Computed values

crystal  symmetry  system  functional  remark  result
orthorhombic YScO₃  #73  -  r2SCAN meta-GGA  -  pressure coefficient of the highest-frequency mode 5.1 cm-1/GPa; −d ln ω_max/d ln V 1.29; minimum mode Grüneisen parameter for frequencies at or above 50 cm-1 -0.3; bulk modulus 162 GPa
monoclinic LaSiP₃  #14  conduction-band electrons  HSE06+SOC  -  S at carrier concentration 1e+18 cm⁻³ and T = 300 K -409 μV/K; S at carrier concentration 1e+19 cm⁻³ and T = 300 K -218 μV/K; S at carrier concentration 1e+20 cm⁻³ and T = 300 K -81 μV/K; S at carrier concentration 1e+21 cm⁻³ and T = 300 K -58 μV/K
monoclinic Ta₂Te₃  #12  temperature: 300 K  r²SCAN+rVV10  metallic, and in good metals electrons carry most of the heat; the lattice part leaves out scattering by electrons, so may be too high  r²SCAN Wiedemann-Franz electronic thermal conductivity κ_el at 300 K 3.4 W m⁻¹ K⁻¹; grain-interior phonon thermal conductivity parallel to a at 100 nm grain size 0.43 W m⁻¹ K⁻¹; intragranular κ_lat along the b axis (grain size 100 nm) 5.2 W m⁻¹ K⁻¹; lattice thermal conductivity along the c axis within a single 100 nm grain 1.9 W m⁻¹ K⁻¹
cubic Co₃Al₂Si₃O₁₂  #230  temperature: 300 K  r²SCAN+U  -  wavenumber below which modes carry 50% of the heat in a polycrystal with 100 nm grains 168 cm-1; wavenumber below which modes carry 90% of the heat in a polycrystal with 100 nm grains 523 cm-1